Fe11Ni2Co2Pt in P4/mmm, #123 (pair in the middle configuration) was studied in EAM (force field), where its pair binding energy (negative = bound) equals 0.010 eV.